Calculated properties

Calculations on (111)-oriented bixbyite In2O3 with 3.4 oxygen atoms per nm² of its clean surface exchanged for fluorine at 2 F per O (1.78 nm² supercell) with r²SCAN+rVV10 (remark: a rebuilt layer, which a real surface needn't reach; from a provisional projection) yield a mean ICOHP for F-In pairs where the added F binds to 2 In of -3.23 eV and a mean ICOBI per F–In bond, added F with 2 In neighbors of 0.32.